YSAG (Al₃Sc₂Y₃O₁₂) was studied in DD-r2SCANH with spin-orbit coupling, where its difference between the lowest direct and fundamental band gaps (E_dir − Eg) in DD-r2SCANH equals 0.00 eV.
TiGe2O6 in Pmn21 was studied in DD-r2SCANH with spin-orbit coupling, where its difference between the lowest direct and fundamental band gaps (E_dir − Eg) in DD-r2SCANH equals 0.00 eV.
Within DD-r2SCANH with spin-orbit coupling, SrAc₂S₄ (strontium actinium sulfide) in I-42d, no. 122 is found to have a difference between the lowest direct and fundamental band gaps (E_dir − Eg) in DD-r2SCANH of 0.00 eV.
Rb6(O2)Br4 in C2/c was studied in DD-r2SCANH with spin-orbit coupling, where its difference between the lowest direct and fundamental band gaps (E_dir − Eg) in DD-r2SCANH equals 0.01 eV.